DFT results

Compound	Space group	System	Method	Result	observed
GeSi2	No. 119	-1% uniaxial strain parallel to [001]	Tersoff (force field)	lowest Γ-point phonon frequency excluding acoustic modes (imaginary reported as negative) 149.1 cm⁻¹	-
cubic antiperovskite Li3OCl	-	-	DFT-PBEsol	lowest Γ-point phonon frequency excluding acoustic modes (imaginary reported as negative) 151.5 cm⁻¹; orientationally averaged electronic relative permittivity εr,∞ 3.243	-
LaRh3B	No. 221	+2.25% uniaxial strain parallel to [001]	MACE-MPA-0 (machine-learned potential)	lowest Γ-point phonon frequency excluding acoustic modes (imaginary reported as negative) 88.39 cm⁻¹	-
BaSrTi2O6	Amm2	-	DFT-r2SCAN	lowest Γ-point phonon frequency excluding acoustic modes (imaginary reported as negative) -64.42 cm⁻¹	-
InAuSb2	No. 156	-	PET-OMat-S (machine-learned potential)	lowest Γ-point phonon frequency excluding acoustic modes (imaginary reported as negative) 41.16 cm⁻¹	-
Ca2AuAs	Fm-3m	-	CHGNet 0.3.0 (machine-learned potential)	lowest Γ-point phonon frequency excluding acoustic modes (imaginary reported as negative) 37.38 cm⁻¹	-
ReSSe	No. 160	-	PBE+D3(BJ)	lowest Γ-point phonon frequency excluding acoustic modes (imaginary reported as negative) 159.3 cm⁻¹	-
LiInO2	No. 166	+0.75% uniaxial strain parallel to [0001]	PBE+D3(BJ)	lowest Γ-point phonon frequency excluding acoustic modes (imaginary reported as negative) 124.3 cm⁻¹	-
SrMgOsO4	No. 107	-	MACE-MPA-0 (machine-learned potential)	lowest Γ-point phonon frequency excluding acoustic modes (imaginary reported as negative) -213.9 cm⁻¹	-
rhombohedral graphite (C)	No. 166	+2% (0001) biaxial strain, out-of-plane dimension fixed	GFN1-xTB (tight binding)	lowest Γ-point phonon frequency excluding acoustic modes (imaginary reported as negative) 782.7 cm⁻¹	-
HfRuN2	No. 123	-	PET-OMat-S (machine-learned potential)	lowest Γ-point phonon frequency excluding acoustic modes (imaginary reported as negative) -128.1 cm⁻¹	-
CaSrSn2O6	No. 121	-	rigid-ion Morse (force field)	lowest Γ-point phonon frequency excluding acoustic modes (imaginary reported as negative) -96.66 cm⁻¹	-
tetragonal ZrO2	-	-	DFT-PBE	lowest Γ-point phonon frequency excluding acoustic modes (imaginary reported as negative) 73.19 cm⁻¹; orientationally averaged electronic relative permittivity εr,∞ 5.486; long-wavelength refractive index n∞ averaged over polarisation directions 2.342; birefringence Δn (ne − no) -0.158	electronic permittivity 4.9 (tetragonal, orientation average); ZrO2 (phase not stated): size of the birefringence 0.07; ZrO2 (tetragonal, P42/nmc): refractive index 2.05 (film, visible region, approximate)
YAlN2	P3m1	-	DFT-PBEsol	lowest Γ-point phonon frequency excluding acoustic modes (imaginary reported as negative) 59.07 cm⁻¹	-
SnSiO4	No. 65	at the lattice parameters of GeSiO4	DFT-PBEsol	lowest Γ-point phonon frequency excluding acoustic modes (imaginary reported as negative) -134.2 cm⁻¹; orientationally averaged electronic relative permittivity εr,∞ 3.652	-
MgCd2O3	No. 164	-	DFT-PBE	lowest Γ-point phonon frequency excluding acoustic modes (imaginary reported as negative) 87.69 cm⁻¹	-
Pt8GeSi7	No. 8	-	MACE-MPA-0 (machine-learned potential)	lowest Γ-point phonon frequency excluding acoustic modes (imaginary reported as negative) 19.47 cm⁻¹	-
Cd3ZnSe2Te2	No. 156	-	DFT-PBEsol	lowest Γ-point phonon frequency excluding acoustic modes (imaginary reported as negative) 20.07 cm⁻¹	-
CoP4	No. 71	-	DFT-PBEsol	lowest Γ-point phonon frequency excluding acoustic modes (imaginary reported as negative) -91.41 cm⁻¹	-
HfZrN2	No. 123	biaxially strained by -0.8% in the (001) plane	DFT-PBEsol	lowest Γ-point phonon frequency excluding acoustic modes (imaginary reported as negative) 179.6 cm⁻¹	-
RuNiSi2	P21	-3% uniaxial strain along [001]	MACE-MPA-0 (machine-learned potential)	lowest Γ-point phonon frequency excluding acoustic modes (imaginary reported as negative) 107.6 cm⁻¹	-
NaGa4	No. 139	-	PET-OMat-S (machine-learned potential)	lowest Γ-point phonon frequency excluding acoustic modes (imaginary reported as negative) 52.19 cm⁻¹	-
TaS2	-	2D sheet	DFT-PBEsol	lowest Γ-point phonon frequency excluding acoustic modes (imaginary reported as negative) 226.4 cm⁻¹	-
Al4SbAs3	No. 215	biaxially strained by +1.5% in the (001) plane	DFT-r2SCAN	lowest Γ-point phonon frequency excluding acoustic modes (imaginary reported as negative) 91.83 cm⁻¹	-